AgZn3(CO3)4 [No. 5] | r²SCAN shifted to the HSE06 gap | calculated excess of the optical onset over the energy gap 0.01 eV | direct-transition absorption onset at α = 10 × 10⁴ cm⁻¹ 1.34 eV | α_direct at λ = 589 nm 9.5 per μm | ideal solar cell efficiency for a 0.5 μm thick absorber with direct absorption only 32.7 %
CsY2InSe4 [No. 187] | r²SCAN+rVV10 shifted to the HSE06 gap | calculated excess of the optical onset over the energy gap 0.81 eV | direct-transition absorption onset at α = 10 × 10⁴ cm⁻¹ 3.13 eV | α_direct at λ = 589 nm 0.00 per μm | ideal solar cell efficiency for a 0.5 μm thick absorber with direct absorption only 6.3 %
PuBr3Cl [Imma] | r²SCAN+rVV10 shifted to the HSE06 gap | calculated excess of the optical onset over the energy gap 0.15 eV | direct-transition absorption onset at α = 10 × 10⁴ cm⁻¹ 2.48 eV | α_direct at λ = 589 nm 4.5 per μm | ideal solar cell efficiency for a 0.5 μm thick absorber with direct absorption only 23.2 %
CsLuNb6Cl18 [No. 163] | r²SCAN shifted to the HSE06 gap | calculated excess of the optical onset over the energy gap 0.00 eV | direct-transition absorption onset at α = 10 × 10⁴ cm⁻¹ 1.48 eV | α_direct at λ = 589 nm 0.00 per μm | ideal solar cell efficiency for a 0.5 μm thick absorber with direct absorption only 19.5 %
Bi2AuPuO8 [No. 2] | r²SCAN shifted to the HSE06 gap | calculated excess of the optical onset over the energy gap 0.40 eV | direct-transition absorption onset at α = 10 × 10⁴ cm⁻¹ 2.74 eV | α_direct at λ = 589 nm 0.00 per μm | ideal solar cell efficiency for a 0.5 μm thick absorber with direct absorption only 12.1 %
GdDyCu2O2S2 [No. 99] | r²SCAN shifted to the HSE06 gap (remark: 4f levels left out) | calculated excess of the optical onset over the energy gap 0.05 eV | direct-transition absorption onset at α = 10 × 10⁴ cm⁻¹ 3.44 eV | α_direct at λ = 589 nm 0.00 per μm | ideal solar cell efficiency for a 0.5 μm thick absorber with direct absorption only 7.1 %
AsSeS [No. 4] | r²SCAN+rVV10 shifted to the HSE06 gap | calculated excess of the optical onset over the energy gap 0.33 eV | direct-transition absorption onset at α = 10 × 10⁴ cm⁻¹ 2.49 eV | α_direct at λ = 589 nm 0.00 per μm | ideal solar cell efficiency for a 0.5 μm thick absorber with direct absorption only 14.2 %
Ge2VI6 [No. 12] | r²SCAN+U+rVV10 shifted to the HSE06 gap | calculated excess of the optical onset over the energy gap 0.22 eV | direct-transition absorption onset at α = 10 × 10⁴ cm⁻¹ 3.21 eV | α_direct at λ = 589 nm 0.00 per μm | ideal solar cell efficiency for a 0.5 μm thick absorber with direct absorption only 7.8 %